Compound  Space group  System  Functional  Remark  Result
tetragonal BaTiO3  P4mm  Na in an interstitial position  HSE06  the perfect host is probably unstable at 0 K; a lower state may be missing; this method missed its lab check  maximum stable charge state, q_max 1 e; lowest charge state that is stable 0.00 e
a free-standing (100) film of 6 cation layers cut from monoclinic (P21/c) ZrO2  -  with 2 HCl taken up on each face per 28 Å² cell  one-shot HSE06 on r2SCAN+rVV10 orbitals and geometries  not checked against measurements; sensitive to the arrangement of H  ionization potential change ΔI compared with the bare slab (bulk valence band top to vacuum level, both faces averaged) 0.87 eV
HfI4 adsorbed on amorphous Al2O3 with 7.2 OH per nm²  -  coverage 0.90 per nm², intact  rev-vdW-DF2//r2SCAN+rVV10  not checked against measurements; one small patch, and a learned potential made the glass; the surface is metastable, as it has a lower form; a bond of the surface opens  adsorption energy (negative if bound) -1.84 eV
amorphous InGaZnO4  -  In atom (bonded to 5 O; 3.79 Å from the defect) at an O vacancy (charge +2; the missing O was bonded to 2 In, 1 Ga and 1 Zn; nearest metals In at 2.3 Å, In at 2.3 Å, Zn at 2.5 Å, Ga at 2.9 Å and Ga at 3.2 Å)  r2SCAN  not checked against measurements; a learned potential made the glass; without the cell's charged background, about 0.2 eV higher per unit of positive charge; with the core hole its sign may differ  initial-state contribution to the In 1s binding energy shift from the average over In atoms in the defect-free film 0.05 eV; In 1s binding energy shift in the initial-state approximation, relative to the same atom without the defect 0.12 eV
elementary step *SiH2Br → *SiH2 + *Br on tetragonal-phase MoSi2(110) with mixed Mo/Si termination  -  -  rev-vdW-DF2  -  Si-Br bond length in the transition state (breaking bond) 3.52 Å; modulus of the imaginary harmonic frequency of the transition structure on a rigid slab 18 cm-1; net Bader charge of the adsorbate at the transition state -0.52 e; ZPVE correction to the forward barrier height -0.03 eV
one Cs atom on freestanding graphene containing a 55-77 Stone-Wales defect  -  at the site where it adsorbs  r2SCAN+rVV10  the atom heals the defect; the spin state depends on the k-mesh  local magnetic moment on the Cs atom from Hirshfeld partitioning 0.00 μ_B; net magnetic moment (spin) 0 μ_B
P42/mnm SnO2 containing 8.6×10²⁰ Si atoms/cm³ in place of 3.12% of the Sn atoms  -  regularly spaced neutral dopants, constrained to the pristine r2SCAN cell, no SO coupling  r2SCAN  not checked against measurements  v_doped/v_undoped (conduction band velocity, supercell folding corrected, at the filling level for one electron per dopant) 1; Bloch character of the unfolded conduction band at the filling level for one electron per dopant atom 99 %; Si-projected weight of the conduction band at the E_F expected for one electron per dopant 0.7 %; replaced-atom character of the undoped conduction band at the energy corresponding to a filling of one electron per dopant 1.7 %
the Σ9 (114)[1-10] symmetric tilt grain boundary in bcc W  -  pulled along its normal at 0 K with the lateral lattice held, 34-site bicrystal 4.5 Å across at its narrowest with boundaries 13 Å apart, 450 eV cutoff  r2SCAN  not checked against measurements; usually a few % past an instability  theoretical strength σ_th (maximum normal stress in tension) 34.2 GPa
fifth intermediate in the aqueous cleavage of the Si-N bond of SiF3-N(SiH3)2 (a cluster model of silicon nitride) by NH2O⁻  -  3 further explicit waters, etchant at 1 mol/L, associative path; at this point: adduct  ωB97M-V/SMD//B3LYP-D4  -  Si–N(leaving group) Wiberg bond index 0.34; IAO atomic charge at the Si centre 1.92 e; IAO charge on the leaving N -1.10 e
isolated neutral Zn–In diatomic system  -  vs. E_cm, classical scattering on the repulsive part of V(r), lowest state found  scalar-relativistic PBE0  not checked against measurements  elastic momentum-transfer cross section Q_m at 100 eV 4.44 Å²; elastic momentum-transfer cross section Q_m at 300 eV 2.84 Å²; elastic momentum-transfer cross section Q_m at 1000 eV 1.54 Å²; elastic momentum-transfer cross section Q_m at 3000 eV 0.816 Å²
2×1-reconstructed clean Ge(001)  -  reaction Si2H6(g) → SiH3* + SiH3* (dissociative adsorption; the two halves go to the two atoms of one dimer) at whichever two nearby dimer atoms give the lowest path (bare Ge and bare Ge), 2.56 nm² surface cell  transition-state theory on RPBE//r2SCAN+rVV10  r2SCAN+rVV10 missed its lab check on barriers; a lower path may exist  log10 r (r in s⁻¹ per free site), from the gas phase at 1 Torr and 300 °C -8.0; log10 r (r in s⁻¹ per free site), from the gas phase at 1 Torr and 400 °C -6.5; log10 r (r in s⁻¹ per free site), from the gas phase at 1 Torr and 500 °C -5.3
H-terminated Si0.5Ge0.5(100)-(2×1) (one H per dimer atom)  -  loss peak (mostly the Ge-H stretch of GeH bonded to Ge and two Si) in the infrared difference spectrum (after less before, reacting groups only, field normal to the surface, 20 cm-1 line width) of the step Si-H* + Hf(NMe2)4 → Si-Hf(NMe2)3* + HNMe2, cell area 1.2 nm²  r2SCAN+rVV10  not checked against measurements; this method's intensities are noisy on Si and Ge, and weak ones by twofold or more; one random arrangement of the alloy; the product may have lower forms  per-cell reduction in infrared intensity I_IR, from peak height as a single-line equivalent 46 km/mol
SiI4 on clean NiAl(110)  -  not dissociated, surface concentration 1.08E14 cm-2  vdW-DF2  the same calculation in r2SCAN+rVV10 missed its lab check; at best metastable, as a reacted form is lower in r2SCAN+rVV10  adsorption energy (negative if bound) -0.54 eV
(3 NH2 + 1 NH3) per 4 top Al atoms on AlN(0001)  -  reaction N-H* + Mo(NtBu)2(NMe2)2 → N-Mo(NtBu)(NHtBu)(NMe2)2* (Mo(NtBu)2(NMe2)2 = bis(tert-butylimido)bis(dimethylamido)molybdenum), 1.00 nm² supercell  ωB97M-V//r2SCAN+rVV10  r2SCAN+rVV10 missed its lab check on barriers; a lower path may exist; crowded by its periodic images; the polar slab has an unscreened field; the saddle may be that of another motion  activation energy from the adsorbed state 2.11 eV; transition-state energy relative to the separated reactants 1.03 eV
w-Al0.67Sc0.33N:La with La at 16.7% of cation sites  -  (0001) film, ε_xx = ε_yy = -3%, single SQS cell (Al24Sc16La8N48), single ferroelectric domain  r2SCAN  the same calculation in r2SCAN+rVV10 missed its lab check  d33,f along the film normal 8.44 pm/V
bare NiSi(010), in the setting Pnma, whose b is the shortest axis  -  Se atom (bonded to 2 H, and to Ni of the surface) of intact adsorbed H2Se, coverage 0.89 per nm²  RPBE ΔSCF on r2SCAN+rVV10 geometries  its lab check passed, but had no case like this; the thin slab distorts; the surface is metastable, as it has a lower form; its calibration, in a metal, may not carry over; at best metastable, as a reacted form is lower  Se 3d5/2 binding energy (referenced to the Fermi level, calibrated to one measured line) 55.80 eV
isolated neutral Se–Xe diatomic system  -  lowest state found, E(AB) − E(A) − E(B)  scalar-relativistic r2SCAN  not checked against measurements  two-body interaction energy at 1.3 Å separation 71.33 eV; two-body interaction energy at 1.4 Å separation 48.77 eV; two-body interaction energy at 1.5 Å separation 33.06 eV; two-body interaction energy at 1.6 Å separation 22.20 eV; two-body interaction energy at 1.8 Å separation 9.682 eV; two-body interaction energy at 2 Å separation 4.049 eV
cyclo[C(CHCH2)CHCHCHCHCH] adsorbed on Ru(0001) precovered with 2.0 CN per nm²  -  surface cell area 1.02 nm²  rev-vdW-DF2  this method missed its lab check on clean surfaces  adsorption energy E_ads (negative = bound) -3.95 eV; E_ads − E_ads(clean surface), positive if weaker -0.20 eV
a shorted capacitor of wurtzite Zn0.67Mg0.33O (0001) between Ir(111) electrodes  -  8 cation planes thick, ordered alloy with zigzag chains of the rarer cation, fcc Ir strained to fit the film, abrupt single-domain model  RPBE on r2SCAN+rVV10 geometries  the same calculation in r2SCAN+rVV10 missed its lab check; a band edge is near the Fermi level in r2SCAN+rVV10, so carriers may spill into the film; includes any change in the interface's bonding  ferroelectric modulation of the electron barrier height (polarisation away from minus towards the electrode) -0.89 eV
CF2O(ads) → CF2(ads) + O(ads) on the Rh(111) surface  -  -  harmonic transition-state theory on RPBE//rev-vdW-DF2  the reactant is unbound in this method, so this means little  log10(k_1/s⁻¹), forward step, T = 200 °C 3.2; log10(k_1/s⁻¹), forward step, T = 300 °C 5.0; log10(k_1/s⁻¹), forward step, T = 400 °C 6.2
hexagonal LaPtIn  P-62m  after r2SCAN structural relaxation  r2SCAN  -  ρλ along the a axis at constant λ 23.7 ×10⁻¹⁶ Ω m²; ρ₀λ product along c (constant mean free path approximation) 13.1 ×10⁻¹⁶ Ω m²; resistivity scaling figure of merit ρλ (constant-λ approximation, from orientation-averaged σ) 18.7 ×10⁻¹⁶ Ω m²
β-Si3N4  -  Sc substituting for Si, charge state -1, free-carrier scattering neglected, defect concentration 1 × 10²⁰ cm⁻³, directionally averaged  r2SCAN + T-matrix and Boltzmann transport  this method missed its lab check on dopants that give free carriers; the defect's scattering is probably a little low; this method makes the pure crystal's conductivity far too high  lattice thermal conductivity κ_L at 300 K for a boundary mean free path of 20 nm 16.9 W/(m K); lattice thermal conductivity κ_L at 300 K for a boundary mean free path of 100 nm 30.5 W/(m K); lattice thermal conductivity κ_L at 300 K for a boundary mean free path of 1000 nm 50.0 W/(m K)
α-cristobalite SiO2(101) with 4.9 single silanols per nm²  -  reaction O-SiH2(NHtBu)* + H2O → O-SiH2(OH)* + tBuNH2 (co-reactant's ligand exchange; following O-H* + SiH2(NHtBu)2 → O-SiH2(NHtBu)* + tBuNH2; the grafted Si is bonded to one O of the surface), 1.63 nm² cell  HSE06-D3(BJ)//r2SCAN+rVV10  r2SCAN+rVV10 missed its lab check on barriers; the saddle covers only part of the step  activation barrier relative to the adsorbed state 0.64 eV; transition-state energy relative to the separated reactants -0.12 eV; energy barrier of the reverse surface reaction, from adsorbed products 1.05 eV; max(E_j − E_i) over all states i and later states j of the reaction path, including the desorbed state 0.90 eV
oxygen vacancy (V_O) close to the interface between amorphous Al2O3 and amorphous SiO2  -  6.1 Å into the amorphous SiO2 from interface 1, total charge 0, reaction: among the atoms of Si-Si + H2, a step that breaks H-H and forms Si-H and Si-H  HISS  one path at one site in one model; a more direct path may be much lower; may include a change elsewhere in the stack; not checked against measurements  transition-state energy relative to the isolated neutral site and gas-phase H2 1.03 eV
nitrogen-doped polar orthorhombic HfO2 (space group Pca2_1), N on 3.12% of anion sites, compensating V_O on 1.56% of O sites  -  zero stress, Hf32O61N2 supercell, homogeneous polarization switching via the tetragonal phase  r2SCAN+rVV10  -  mean displacement of the anion sublattice relative to the cation sublattice 0.539 Å; effective charge per anion over the polarization reversal path -1.96 e
hexagonal WC  P-6m2  unsupported (11-20) film with a thickness of 0.44 nm, made, 3-layer slab  r2SCAN  magnetic here, unlike the bulk, perhaps spuriously  relaxed d_1,2 (top layer = 1) 1.335 Å; relaxed d_2,3 (top layer = 1) 1.335 Å
reaction Al(iPr-amd)Cl* → AlCl* + iPr-amd* on Al-terminated θ-CuAl2(001)  -  iPr-amd: N,N'-diisopropylacetamidinate  r2SCAN+rVV10//rev-vdW-DF2  this method puts whole depositions too far uphill  ΔE of reaction with adsorbates at infinite separation 0.33 eV
cubic ZnSe  F-43m  coherent twin boundary with (111) as the twin plane, rotational twin, in-plane biaxial tension, ε = +2%, periodic array with 36 Å spacing  HSE06 on r2SCAN geometries  not checked against measurements; a shift away from the gap comes only from the repetition  calculated narrowing of the energy gap E_g -0.012 eV; ΔE_VBM (E_VBM minus that of the perfect crystal) -0.005 eV; E_CBM − E_CBM(perfect crystal) 0.007 eV
amorphous Ga2O3  -  Ga atom (bonded to 5 O; 2.97 Å from the defect) at interstitial H (charge -1; as H on metal; nearest metals Ga at 1.5 Å, Ga at 2.9 Å, Ga at 2.9 Å, Ga at 3.0 Å and Ga at 3.0 Å)  HSE06 on r2SCAN geometries  such values missed their lab check; a learned potential made the glass; usually not the lowest form at this charge; includes a lasting rearrangement of the glass  C_Q(⁷¹Ga) 17.9 MHz
CoCp(CO)2 adsorbed on Co(0001)  -  -  rev-vdW-DF2  this method missed its lab check on binding energies  Gibbs adsorption energy within the harmonic approximation at 200 °C and 10 Pa -1.14 eV; Gibbs adsorption energy within the harmonic approximation at 300 °C and 10 Pa -0.83 eV; Gibbs adsorption energy within the harmonic approximation at 400 °C and 10 Pa -0.54 eV
gas-phase electron-impact dissociative ionization e + SO2Br → SOBr⁺ + O + 2e  -  -  ωB97M-V//ωB97X-D3(BJ)  not checked against measurements  thermochemical threshold at 0 K 13.06 eV
bond-breaking attack by aqueous OH⁻, with N(CH3)4⁺ present, on the Si–O bond of the low-k SiOCH model cluster Si(CH3)3–OSiH3  -  reactants plus 3 explicit H2O, preformed etchant complex conc. 1 M, associative mechanism  r2SCAN-D4/SMD//B3LYP-D4  this method missed its lab check  complexation free energy at 25 °C (reactant complex minus separated reactants) 25.8 kJ mol⁻¹; relative Gibbs energy of TS1 (Si-O formation, 25 °C, separated reactants taken as zero) 71.5 kJ mol⁻¹; free energy ΔG of the reaction intermediate referenced to infinitely separated reactants (adduct, 25 °C) 58.6 kJ mol⁻¹; Gibbs energy of the Si–O cleavage transition state (TS2) at 25 °C measured from the reactants at infinite separation 65.8 kJ mol⁻¹; ΔG_PC relative to isolated reactants (T = 25 °C) -8.7 kJ mol⁻¹